We ran r²SCAN on CaReO4Cl (C2/m) and found that its formation energy is -2.27 eV per atom.

When monoclinic Sr4Cu2Al3 (C2/m) is calculated with r²SCAN, the formation energy is -0.16 eV per atom.

We ran r²SCAN on monoclinic La5Ga5Al2 (C2/m) and found that its formation energy is -0.61 eV per atom.

When tetragonal Tl2MnCrF6 (I4/mmm) is calculated with r2SCAN+U, the formation energy is -2.50 eV per atom.

We ran r2SCAN+rVV10 on orthorhombic Mg3MnSe4 (Pmn2_1) and found that its formation energy is -1.31 eV per atom.

We ran r2SCAN+U on monoclinic Ba3YU2O9 (Cm) and found that its formation energy is -3.52 eV per atom.

When monoclinic Li2Cu2NpTe4 (C2/m) is calculated with r2SCAN+rVV10, the formation energy is -0.75 eV per atom.

When monoclinic LaSi5 (C2/m) is calculated with r²SCAN, the formation energy is -0.17 eV per atom.

When YAg5 (C2/m) is calculated with r²SCAN, the formation energy is -0.10 eV per atom.

When monoclinic K3NaMg2Pb2 (Pm) is calculated with r²SCAN, the formation energy is -0.21 eV per atom.

When orthorhombic La3Zn4Al4 (Immm) is calculated with r²SCAN, the formation energy is -0.46 eV per atom.

We ran r²SCAN on Ti3PtN (I4/mcm) and found that its formation energy is -1.36 eV per atom.

We ran r²SCAN on cubic Na6HgCl8 (Fm-3m) and found that its formation energy is -1.83 eV per atom.

When orthorhombic LaNb2O6Cl (Pnma) is calculated with r²SCAN, the formation energy is -3.09 eV per atom.

When rhombohedral CsV3Br12 (R3c) is calculated with r2SCAN+U+rVV10, the formation energy is -0.93 eV per atom.

When orthorhombic Cs6SCl2 (Pnnm) is calculated with r2SCAN+rVV10, the formation energy is -1.38 eV per atom.

We ran r²SCAN on monoclinic LaAlO3 (P2_1/c) and found that its formation energy is -3.52 eV per atom. As measured, La2Al2O6 (R-3c) has a formation enthalpy of -3588 kJ/mol (298 K).

We ran r²SCAN on Tl2InPaF8 (I-4m2) and found that its formation energy is -3.00 eV per atom.

We ran r²SCAN on orthorhombic ErMgInS4 (Imma) and found that its formation energy is -1.60 eV per atom.

When triclinic PbMoO3(SeO3) (P-1) is calculated with r²SCAN, the formation energy is -1.57 eV per atom.

We ran r2SCAN+rVV10 on C12H28O4P2Se4 (P-1) and found that its formation energy is -0.35 eV per atom.

We ran r2SCAN+rVV10 on triclinic AuSbCl6 (P-1) and found that its formation energy is -0.74 eV per atom.

When rhombohedral NaTaBr6 (R-3) is calculated with r2SCAN+rVV10, the formation energy is -1.21 eV per atom.

When tetragonal K3NaSn3Se8 (P4/nbm) is calculated with r2SCAN+rVV10, the formation energy is -0.92 eV per atom.